Simulation summary

Formula, System, Method, Remark, a-axis soft-mode frequency [cm⁻¹], b-axis soft-mode frequency [cm⁻¹], ω_soft (E ∥ c) [cm⁻¹], Soft-mode fraction of the ionic dielectric constant along a, Δε_soft/ε_ion along b, Soft-mode fraction of the ionic dielectric constant along c
"(In, F) co-doped rutile TiO₂ with 1 In replacing Ti and 1 F replacing O in 8 formula units", "minimum-energy configuration among those examined, no residual stress, sp. gr. Cm, rutile parent-cell axes (a ≤ b)", PBEsol, "the same calculation in r2SCAN+rVV10 missed its lab check; the cell is polar, so this may be a frozen ferroelectric's response; undoped rutile TiO2 comes out much too soft", 25, 25, 119, 0.63, 0.63, 0.13
perovskite (SrTiO₃)_8 containing 7 substitutional Ba at Sr positions, "one stress-free SQS supercell, R3m symmetry, a_pc ≤ b_pc ≤ c_pc", PBEsol, "the same calculation in r2SCAN+rVV10 missed its lab check; the cell is polar, so this may be a frozen ferroelectric's response; omits the quantum motion that keeps real SrTiO3 non-polar", 160, 160, 160, 0.27, 0.27, 0.27
perovskite-structured BaTiO₃, "epitaxial (001) film, in-plane biaxial strain of +1%, orthorhombic Amm2, pseudocubic a ≤ b", LDA, "the same calculation in r2SCAN+rVV10 missed its lab check; the cell is polar, so this may be a frozen ferroelectric's response; r2SCAN+rVV10 missed a lab check of how strain shifts anatase's soft mode", 167, 167, 93, 0.20, 0.20, 0.99
rutile TiO2, "(110) film at -3% biaxial strain, space group Imma, the ideal rutile cell's axes a ≤ b", r2SCAN+rVV10, this method missed its lab check; functionals give different space groups; r2SCAN+rVV10 missed a lab check of how strain shifts anatase's soft mode; undoped rutile TiO2 comes out much too soft, 119, 119, 115, 0.27, 0.27, 0.43
perovskite (BaTiO₃)_8 containing 4 substitutional Ca at Ba positions, "disorder represented by one SQS, zero external stress, Pmm2 space group, a ≤ b ≤ c in pseudocubic notation", r2SCAN+rVV10, "this method missed its lab check; the perovskite cell's tilts and polarity may come from its cation order; the cell is polar, so this may be a frozen ferroelectric's response", 94, 74, 169, 0.30, 0.50, 0.17
perovskite SrTiO3 with 1 Ge for Ti in 8 formula units, "stress-free, space group R-3, pseudocubic axes a ≤ b ≤ c", LDA, the same calculation in r2SCAN+rVV10 missed its lab check; functionals disagree on whether it's polar; its symmetry isn't settled; omits the quantum motion that keeps real SrTiO3 non-polar, 79, 79, 79, 0.38, 0.38, 0.38
perovskite (SrTiO₃)_8 containing 2 substitutional Hf at Ti positions, "unstressed Cc phase, one quasi-random configuration, a ≤ b ≤ c in the pseudocubic frame", r2SCAN+rVV10, "this method missed its lab check; functionals give different space groups; the cell is polar, so this may be a frozen ferroelectric's response; omits the quantum motion that keeps real SrTiO3 non-polar", 45, 45, 145, 0.38, 0.38, 0.25
"TiO₂ in the rutile structure with Ti partially replaced by Mg and Ta (4 and 8, respectively, in 12 formula units)", "lowest-energy configuration found, zero stress, space group P42/mnm, axes of the ideal rutile cell with a ≤ b", PBEsol, the same calculation in r2SCAN+rVV10 missed its lab check; undoped rutile TiO2 comes out much too soft, 213, 213, 284, 0.74, 0.74, 0.93
anatase cell of 8 TiO₂ units with 3 of its titanium atoms replaced by hafnium, "stress-free P2 structure, one SQS configuration, indexed on the ideal anatase cell with a ≤ b", LDA, the same calculation in r2SCAN+rVV10 missed its lab check, 41, 41, 287, 0.12, 0.12, 0.28
anatase cell of 12 TiO₂ units in which gallium replaces 2 of the titanium atoms and 1 oxygen atom is missing, "space group C2/m, lowest-energy configuration sampled, fully relaxed at zero pressure, a ≤ b in the parent anatase frame", LDA, the same calculation in r2SCAN+rVV10 missed its lab check, 272, 114, 317, 0.43, 0.12, 0.20
perovskite SrTiO3 with 7 Ca for Sr in 8 formula units, "one quasi-random cell, stress-free, space group Pm, pseudocubic axes a ≤ b ≤ c", PBEsol, "the same calculation in r2SCAN+rVV10 missed its lab check; functionals disagree on how polar it is; the cell is polar, so this may be a frozen ferroelectric's response; omits the quantum motion that keeps real SrTiO3 non-polar", 54, 49, 49, 0.60, 0.89, 0.27
perovskite (SrTiO₃)_4 containing 3 substitutional Ba at Sr positions, "lowest arrangement found, (001) film at +3% biaxial strain, space group Pmm2, pseudocubic axes a ≤ b", PBEsol, "the same calculation in r2SCAN+rVV10 missed its lab check; for one orientation of the dopants; the cell is polar, so this may be a frozen ferroelectric's response; r2SCAN+rVV10 missed a lab check of how strain shifts anatase's soft mode; omits the quantum motion that keeps real SrTiO3 non-polar", 66, 66, 155, 0.11, 0.11, 0.13
Ca₂ZrO₄ member of the Ruddlesden-Popper homologous series, "Pbca (No. 61), (001) film strained biaxially by 0%, axes of the Ruddlesden-Popper aristotype cell, a ≤ b", LDA, the same calculation in r2SCAN+rVV10 missed its lab check; r2SCAN+rVV10 missed a lab check of how strain shifts anatase's soft mode, 88, 88, 204, 0.16, 0.16, 0.31
rutile TiO2 with 2 Y for Ti and 1 O vacancy in 8 formula units, "lowest arrangement found, (001) film at 0% biaxial strain, space group Imm2, the ideal rutile cell's axes a ≤ b", LDA, the same calculation in r2SCAN+rVV10 missed its lab check; r2SCAN+rVV10 missed a lab check of how strain shifts anatase's soft mode; undoped rutile TiO2 comes out much too soft, 251, 251, 132, 0.30, 0.30, 0.21
a (001) superlattice of rutile TiO2 and ZrO2, "1 and 1 cation planes in turn, stress-free, space group Cmc21, the ideal rutile cell's axes a ≤ b", LDA, "the same calculation in r2SCAN+rVV10 missed its lab check; the cell is polar, so this may be a frozen ferroelectric's response; undoped rutile TiO2 comes out much too soft", 184, 184, 54, 0.40, 0.40, 0.24
perovskite (SrTiO₃)_4 containing 1 substitutional Ba at Sr positions, "(110) film at -2% biaxial strain, space group Pmm2, pseudocubic axes a ≤ b", LDA, "the same calculation in r2SCAN+rVV10 missed its lab check; functionals disagree on how polar it is; for one orientation of the dopants; the cell is polar, so this may be a frozen ferroelectric's response; r2SCAN+rVV10 missed a lab check of how strain shifts anatase's soft mode; omits the quantum motion that keeps real SrTiO3 non-polar", 54, 54, 143, 0.30, 0.30, 0.31
perovskite (SrTiO₃)_8 containing 4 substitutional Ba at Sr positions, "one quasi-random cell, (001) film at 0% biaxial strain, space group Cc, pseudocubic axes a ≤ b", LDA, "the same calculation in r2SCAN+rVV10 missed its lab check; for one orientation of the dopants; the cell is polar, so this may be a frozen ferroelectric's response; r2SCAN+rVV10 missed a lab check of how strain shifts anatase's soft mode; omits the quantum motion that keeps real SrTiO3 non-polar", 79, 79, 79, 0.17, 0.17, 0.60
anatase TiO2 with 2 In for Ti and 1 O vacancy in 16 formula units, "lowest arrangement found, stress-free, space group Pm, the ideal anatase cell's axes a ≤ b", r2SCAN+rVV10, this method missed its lab check, 255, 83, 313, 0.44, 0.18, 0.41
anatase cell of 8 TiO₂ units with 2 of its titanium atoms replaced by germanium, "single quasirandom supercell with C2/m symmetry at zero stress, a ≤ b along the ideal anatase axes", PBEsol, the same calculation in r2SCAN+rVV10 missed its lab check, 190, 200, 305, 0.19, 0.13, 0.11
Sr₅Ti₄O₁₃ member of the Ruddlesden-Popper homologous series, "(001) film at -1% biaxial strain, space group Ccce, the ideal Ruddlesden-Popper cell's axes a ≤ b", PBEsol, the same calculation in r2SCAN+rVV10 missed its lab check; r2SCAN+rVV10 missed a lab check of how strain shifts anatase's soft mode, 90, 90, 177, 0.24, 0.24, 0.38
Ce-doped rutile TiO₂ (3 Ce replacing Ti in 8 formula units), "single SQS, zero stress, space group C2, ideal rutile axes with a ≤ b", r2SCAN+rVV10, "this method missed its lab check; the cell is polar, so this may be a frozen ferroelectric's response; undoped rutile TiO2 comes out much too soft", 66, 66, 108, 0.13, 0.13, 0.20
TiO₂ in the rutile structure with Dy on 2 of the Ti sites and 1 O site left vacant in 12 formula units, "energetically most favorable arrangement found, stress-free (P1), referred to the ideal rutile cell with a ≤ b", PBEsol, "the same calculation in r2SCAN+rVV10 missed its lab check; the rutile cell is partly reconstructed; the rutile cell can't hold a distortion that may lower it; the cell is polar, so this may be a frozen ferroelectric's response; undoped rutile TiO2 comes out much too soft", 72, 40, 91, 0.11, 0.14, 0.12
Hf-doped rutile TiO₂ (1 Hf replacing Ti in 8 formula units), "stress-free, space group C2/m, the ideal rutile cell's axes a ≤ b", r2SCAN+rVV10, this method missed its lab check; undoped rutile TiO2 comes out much too soft, 52, 52, 77, 0.28, 0.28, 0.55
indium- and tantalum-doped TiO₂ anatase (2 In and 2 Ta in place of titanium in 8 formula units), "space group P-1, lowest-energy configuration sampled, fully relaxed at zero pressure, a ≤ b in the parent anatase frame", r2SCAN+rVV10, this method missed its lab check, 131, 48, 271, 0.36, 0.24, 0.11
"(Sc, F) co-doped rutile TiO₂ with 2 Sc replacing Ti and 2 F replacing O in 8 formula units", "energetically most favorable arrangement found, stress-free (P1), referred to the ideal rutile cell with a ≤ b", LDA, "the same calculation in r2SCAN+rVV10 missed its lab check; the cell is polar, so this may be a frozen ferroelectric's response; undoped rutile TiO2 comes out much too soft", 96, 91, 269, 0.20, 0.19, 0.40
perovskite BaTiO3 with 1 Si for Ti in 8 formula units, "stress-free, space group Cm, pseudocubic axes a ≤ b ≤ c", r2SCAN+rVV10, "this method missed its lab check; functionals give different space groups; the cell is polar, so this may be a frozen ferroelectric's response", 105, 105, 177, 0.11, 0.11, 0.32
periodic (001) heterostructure of alternating SrTiO₃ and BaZrO₃ perovskite layers, "1 and 1 cation planes in turn, stress-free, space group Pc, pseudocubic axes a ≤ b", PBEsol, "the same calculation in r2SCAN+rVV10 missed its lab check; the cell is polar, so this may be a frozen ferroelectric's response; omits the quantum motion that keeps real SrTiO3 non-polar", 125, 125, 191, 0.10, 0.10, 0.54
(111) SrO/BaO superlattice in the rock-salt structure, "2/1 cation-plane sequence, zero-stress P-3m1 structure, pseudocubic axis convention a ≤ b ≤ c", LDA, the same calculation in r2SCAN+rVV10 missed its lab check, 176, 176, 176, 0.58, 0.58, 0.58
perovskite SrTiO3 with 1 Hf for Ti in 4 formula units, "(001) film at +3% biaxial strain, space group P2, pseudocubic axes a ≤ b", LDA, "the same calculation in r2SCAN+rVV10 missed its lab check; for one orientation of the dopants; the cell is polar, so this may be a frozen ferroelectric's response; its symmetry isn't settled; r2SCAN+rVV10 missed a lab check of how strain shifts anatase's soft mode; omits the quantum motion that keeps real SrTiO3 non-polar", 70, 70, 21, 0.11, 0.11, 0.52
Sn-doped rutile TiO₂ (1 Sn replacing Ti in 8 formula units), "film of Cm symmetry, (110) orientation, epitaxially clamped to MoO₂, axes of the rutile aristotype, a ≤ b convention", LDA, "the same calculation in r2SCAN+rVV10 missed its lab check; the cell is polar, so this may be a frozen ferroelectric's response; r2SCAN+rVV10 missed a lab check of how strain shifts anatase's soft mode; undoped rutile TiO2 comes out much too soft", 80, 80, 138, 0.11, 0.11, 0.26
perovskite SrTiO₃ with 1 Mg and 2 Ta both substituting for Ti per 4 formula units, "zero-stress geometry in P-1, lowest-energy atomic arrangement found, axes chosen so that a_pc ≤ b_pc ≤ c_pc", LDA, the same calculation in r2SCAN+rVV10 missed its lab check; omits the quantum motion that keeps real SrTiO3 non-polar, 81, 69, 69, 0.69, 0.58, 0.15
BaTiO₃ perovskite with 2 H_i and 1 V_Ba per 8 f.u., "most stable configuration found, fully relaxed, P1 symmetry, pseudocubic a ≤ b ≤ c", PBEsol, "the same calculation in r2SCAN+rVV10 missed its lab check; the cell is polar, so this may be a frozen ferroelectric's response", 78, 309, 264, 0.26, 0.10, 0.13